- Y2Zn5Si in P21/m, Al substituting for Zn (3-fold site), 1 in 20: HSEsol density of states within about 0.4 eV of the Fermi level 0.271 states/eV per atom
- Nb5Mo3 in P4/mmm: HISS density of states within about 0.4 eV of the Fermi level 0.769 states/eV per atom
- TiTa₃C₃Si in No. 8, neutral Ti on the Ta site (site 3 of 3), supercell size: 24 atoms: HSE12s density of states within about 0.4 eV of the Fermi level 0.254 states/eV per atom
- fcc cobalt, Zr on a lattice site, 1 of 27 replaced: WC density of states within about 0.4 eV of the Fermi level 1.198 states/eV per atom, spin polarisation near the Fermi level -54.20 %, largest spin moment on one atom 1.600 μB
- Al₂Ta₄CN in No. 164: r²SCAN+D3(BJ) density of states within about 0.4 eV of the Fermi level 0.279 states/eV per atom
- intermetallic V₂MoAl in No. 131, substitutional W on the Mo site, with 25% tungsten: optB88-vdW density of states within about 0.4 eV of the Fermi level 1.173 states/eV per atom
- intermetallic Ca₂Pd₉Bi in No. 123, substitutional Zn on the Pd site (site 1 of 4), 1 of 18 replaced: PBEsol density of states within about 0.4 eV of the Fermi level 0.607 states/eV per atom
- intermetallic Hf₃Rh₂In₃ in No. 157, neutral Hf on the Rh site, supercell size: 48 atoms: HSE06 density of states within about 0.4 eV of the Fermi level 0.404 states/eV per atom
- scandium iron silicide (Sc₃FeSi₃) in No. 12, substitutional Co on the Fe site, 1 of 6 replaced: HSE06 density of states within about 0.4 eV of the Fermi level 0.407 states/eV per atom
- infinite-layer CuCaO₂: SOGGA11 density of states within about 0.4 eV of the Fermi level 0.193 states/eV per atom
- niobium chromium silicide (Nb₄CrSi₃) in No. 140: SOGGA density of states within about 0.4 eV of the Fermi level 0.650 states/eV per atom
- Sc5Ge2Te2 in Cmce, neutral Sc vacancy (14-fold site), 36-atom cell: r²SCAN density of states within about 0.4 eV of the Fermi level 0.731 states/eV per atom
- NbW2Se6 in Cm: rVV10 density of states within about 0.4 eV of the Fermi level 0.419 states/eV per atom
- nickel in No. 225, Pb on a lattice site, 1 of 27 replaced: r²SCAN density of states within about 0.4 eV of the Fermi level 1.219 states/eV per atom, spin polarisation near the Fermi level -71.59 %, largest spin moment on one atom 0.743 μB
- intermetallic La₄InGa₂ in No. 166: N12-SX density of states within about 0.4 eV of the Fermi level 0.729 states/eV per atom
- indium nitride in No. 139, neutral In-site vacancy, (001)-oriented, in-plane biaxial strain of -2.4%, supercell size 32 atoms: WC density of states within about 0.4 eV of the Fermi level 0.421 states/eV per atom